Calculated properties

- amorphous InGaZnO4 (cooled at 270 K/ps), Ga atom (bonded to 4 O; 3.09 Å from the defect) at interstitial H (charge -1; as H on metal; nearest metals Ga at 1.6 Å, Zn at 2.3 Å, Zn at 2.5 Å, In at 3.1 Å and Ga at 3.1 Å): DFT-r2SCAN (remark: not checked against measurements; a learned potential made the glass; usually not the lowest form at this charge; without the cell's charged background, about 0.2 eV higher per unit of positive charge; with the core hole its sign may differ) initial-state Ga 1s core-level shift (CLS) from the mean Ga binding energy in the defect-free film 0.01 eV, initial-state Ga 1s core-level binding energy shift relative to the same atom in the defect-free structure -0.26 eV
- Si in place of Mo in the Mo(110)/Al₂O₃ (amorphous)/Mo(110) heterostructure with a surplus of 6.2 O per nm², in the interfacial atomic layer of the electrode at interface 1, 6 Mo and 3 O nearest neighbours, areal density 8.9×10¹³ cm⁻²: DFT-r2SCAN (remark: one site in one model; only its sign was checked against measurements) electron injection barrier shift (positive = EWF increase) 0.23 eV